Calculated properties

Formula, Space group, Functional, Result, experiment
Li2CuAl, P42/mmc, r2SCAN+rVV10, formation enthalpy -0.10 eV per atom, -
CsKSn2P2, P63/mmc, rev-vdW-DF2, net magnetic moment μ 0.00 μ_B/atom, -
CuSH, R3m, "r2SCAN+rVV10, averaged at 300 K", average hole effective mass 0.61 m_0, -
Sr2Y2P3H, R-3m, HSE06 hybrid DFT, computed electronic band gap 0.66 eV, -
CdSn2Br6, R-3m, "r2SCAN, of the electrons alone", birefringence magnitude 0.295; index of refraction 2.168, -
Li2HfN2, P-3m1, r2SCAN meta-GGA, ε_inf 6.43; min. optical phonon freq. 192 1/cm; maximum zone-center phonon frequency with LO-TO splitting 701 1/cm; refractive index for light polarised along the slowest principal axis 2.69; maximum principal-axis Born charge Z* for Hf 6.01 e, -
YCl3, P63/mcm, r2SCAN+rVV10, net magnetic moment μ 0.00 μ_B/atom, -
rocksalt ZrN, -, anisotropic Eliashberg theory in r2SCAN, "Tc (anisotropic Eliashberg, r2SCAN) 14.3 K", "superconducting temperature = 10.7 K (B1, NaCl type)"
SrUON2, Imma, HSE06 hybrid DFT, computed electronic band gap 1.78 eV, -
K2SnI6, I4/m, r2SCAN+rVV10, minimum optical phonon frequency at q = 0 13 1/cm; maximum zone-center phonon frequency with LO-TO splitting 177 1/cm, -
Ruddlesden-Popper Ba2SnO4, -, r2SCAN meta-GGA, net magnetic moment μ 0.00 μ_B/atom, -
PdCuH, P4/mmm, PBEsol with the coupling to phonons, Sommerfeld constant γ 1.52 mJ/(mol K²), -